{"compound": "CsCuZnSe2", "space_group": "Cmme", "system": "neutral Zn vacancy, 30-atom cell, from the pure elements", "method": "DFT (PBEsol)", "defect formation energy [eV]": 1.71}
{"compound": "Mo₂CrIr₅", "space_group": "Amm2, no. 38", "system": "neutral molybdenum-on-iridium antisite defect (site 2 of 3), pure-element reservoirs, 32-atom supercell", "method": "MS0", "remark": "doubtful: it includes the strain energy of another functional's geometry", "defect formation energy [eV]": 0.87}
{"compound": "MnRuNiGa", "space_group": "F4̄3m, no. 216", "system": "neutral manganese-on-gallium antisite defect, pure-element reservoirs, 32-atom supercell", "method": "DFT (PBEsol)", "defect formation energy [eV]": 1.36}
{"compound": "HfNbTi₃C₅", "space_group": "I4mm, no. 107", "system": "neutral missing titanium atom (site 2 of 3), pure-element reservoirs, 50-atom supercell", "method": "hybrid DFT (HSE06)", "remark": "doubtful: it includes the strain energy of another functional's geometry", "defect formation energy [eV]": 9.47}
{"compound": "In2Ga2SnO8", "space_group": "C2/m", "system": "neutral Sn-on-In antisite, 39-atom cell, from the pure elements", "method": "DFT (LDA)", "remark": "doubtful: it includes the strain energy of another functional's geometry", "defect formation energy [eV]": 0.51}
{"compound": "MnIr₃", "space_group": "I4/mmm, no. 139", "system": "neutral missing iridium atom (site 2 of 2), Mn-rich limit, 32-atom supercell", "method": "DFT (r2SCAN)", "defect formation energy [eV]": 1.68}
{"compound": "HfIrCu₄", "space_group": "F4̄3m, no. 216", "system": "neutral missing copper atom, pure-element reservoirs, 24-atom supercell", "method": "PET-OMat-S (machine-learned potential)", "defect formation energy [eV]": 1.07}
{"compound": "In₅Al₂As₄Sb₃", "space_group": "Cm, no. 8", "system": "neutral missing aluminum atom (next to 3 As and 1 Sb), pure-element reservoirs, 28-atom supercell", "method": "AM05", "remark": "doubtful: it includes the strain energy of another functional's geometry", "defect formation energy [eV]": 2.74}
{"compound": "TiVWSi₆", "space_group": "P2, no. 3", "system": "neutral missing titanium atom, pure-element reservoirs, 36-atom supercell", "method": "TM", "remark": "doubtful: it includes the strain energy of another functional's geometry", "defect formation energy [eV]": 3.81}
{"compound": "ZrGe₂Si₃N₈", "space_group": "Imm2, no. 44", "system": "neutral missing nitrogen atom (next to 1 Ge, 2 Si and 1 Zr), pure-element reservoirs, 28-atom supercell", "method": "hybrid DFT (HSE06)", "remark": "doubtful: it includes the strain energy of another functional's geometry", "defect formation energy [eV]": 3.43}
{"compound": "YIrPtSi₂", "space_group": "P4/nmm, no. 129", "system": "neutral missing silicon atom (5-fold site), pure-element reservoirs, 40-atom supercell", "method": "DFT (PBEsol)", "defect formation energy [eV]": 4.14}
{"compound": "CaSb3", "space_group": "C2/m", "system": "neutral O interstitial, 32-atom cell, Sb-rich", "method": "hybrid DFT (HSE06)", "remark": "doubtful: it includes the strain energy of another functional's geometry", "defect formation energy [eV]": -2.77}
{"compound": "ZrAg2In", "space_group": "Fm-3m", "system": "neutral Zr vacancy, 32-atom cell, from the pure elements", "method": "hybrid DFT (HSE06)", "remark": "doubtful: it includes the strain energy of another functional's geometry", "defect formation energy [eV]": 0.24}
{"compound": "Rb₂ThCl₂I₄", "space_group": "C2/m, no. 12", "system": "neutral iodine-on-chlorine antisite defect, pure-element reservoirs, 36-atom supercell", "method": "hybrid DFT (HSE06)", "defect formation energy [eV]": 1.11}
{"compound": "SnSi6", "space_group": "Cm", "system": "neutral Si vacancy (site 1 of 12), 42-atom cell, Sn-rich", "method": "BLYP", "remark": "doubtful: it includes the strain energy of another functional's geometry", "defect formation energy [eV]": 0.16}
{"compound": "InGaAs2", "space_group": "I-42m", "system": "neutral As vacancy (next to 1 Ga and 3 In), 32-atom cell, from the pure elements", "method": "r²SCAN+D3(BJ)", "defect formation energy [eV]": 2.75}
{"compound": "CaNiGa₆", "space_group": "P4/mmm, no. 123", "system": "neutral missing gallium atom (9-fold site), pure-element reservoirs, 32-atom supercell", "method": "r²SCAN+rVV10", "defect formation energy [eV]": 1.32}
{"compound": "MgY₂GeO₆", "space_group": "R3̄, no. 148", "system": "neutral missing germanium atom, pure-element reservoirs, 40-atom supercell", "method": "PET-OMat-S (machine-learned potential)", "defect formation energy [eV]": 9.71}
{"compound": "La2Ir4InAs3", "space_group": "P-4m2", "system": "neutral As vacancy (5-fold site), 30-atom cell, from the pure elements", "method": "optPBE-vdW", "remark": "doubtful: it includes the strain energy of another functional's geometry", "defect formation energy [eV]": 2.67}
{"compound": "VBr2I", "space_group": "Cmcm", "system": "neutral Br vacancy, 32-atom cell, from the pure elements", "method": "rVV10", "defect formation energy [eV]": 2.32}
{"compound": "chalcopyrite ZnGeN₂", "system": "neutral oxygen at an interstitial site, pure-element reservoirs, 32-atom supercell", "method": "MACE-MPA-0 (machine-learned potential)", "defect formation energy [eV]": 1.77}
{"compound": "La₈Ge₃Se₅", "space_group": "R3̄m, no. 166", "system": "neutral missing selenium atom (site 2 of 3), pure-element reservoirs, 32-atom supercell", "method": "DFT (LDA)", "remark": "doubtful: it includes the strain energy of another functional's geometry", "defect formation energy [eV]": 5.10}
{"compound": "Zr₃Ti₃CoSe₂", "space_group": "P31m, no. 157", "system": "neutral cobalt-on-zirconium antisite defect, pure-element reservoirs, 27-atom supercell", "method": "hybrid DFT (HSE06)", "remark": "doubtful: it includes the strain energy of another functional's geometry", "defect formation energy [eV]": 2.90}
{"compound": "Sb₆SSe₃Te₅", "space_group": "P1, no. 1", "system": "neutral missing selenium atom (site 2 of 3), pure-element reservoirs, 30-atom supercell", "method": "r²SCAN+D3(BJ)", "defect formation energy [eV]": 1.40}
{"compound": "Ti2FeCoSb2", "space_group": "R3m", "system": "neutral Sb-on-Co antisite, 24-atom cell, from the pure elements", "method": "SevenNet-0 (machine-learned potential)", "defect formation energy [eV]": 3.42}
{"compound": "YFBr₂", "system": "neutral missing fluorine atom in a sheet, pure-element reservoirs, 36-atom supercell", "method": "SevenNet-0 (machine-learned potential)", "defect formation energy [eV]": 5.58}
{"compound": "Ti2Si", "space_group": "P31m", "system": "neutral H interstitial, 27-atom cell, Si-rich", "method": "AM05", "remark": "doubtful: it includes the strain energy of another functional's geometry", "defect formation energy [eV]": -0.55}
{"compound": "Sr₂Ca₄La", "space_group": "P3m1, no. 156", "system": "neutral missing calcium atom (next to 6 Ca and 6 Sr), pure-element reservoirs, 28-atom supercell", "method": "PET-MAD-S 1.6 (machine-learned potential)", "defect formation energy [eV]": 1.01}
{"compound": "MgCdIn₄O₈", "space_group": "R3m, no. 160", "system": "neutral magnesium-on-indium antisite defect (6-fold site), pure-element reservoirs, 28-atom supercell", "method": "hybrid DFT (HSE06)", "remark": "doubtful: it includes the strain energy of another functional's geometry", "defect formation energy [eV]": 0.00}
{"compound": "BaMgAu", "space_group": "P31m, no. 157", "system": "neutral magnesium-on-barium antisite defect, pure-element reservoirs, 27-atom supercell", "method": "DFT (PBEsol)", "defect formation energy [eV]": 0.63}
{"compound": "NbMoCN", "space_group": "P6̄m2, no. 187", "system": "neutral niobium-on-molybdenum antisite defect, pure-element reservoirs, 32-atom supercell", "method": "DFT (PBEsol)", "defect formation energy [eV]": -0.73}
{"compound": "Cu₇Sn", "space_group": "Fm3̄m, no. 225", "system": "neutral copper-on-tin antisite defect, Sn-rich limit, 32-atom supercell", "method": "r²SCAN+SOC", "remark": "doubtful: it includes the strain energy of another functional's geometry", "defect formation energy [eV]": -0.38}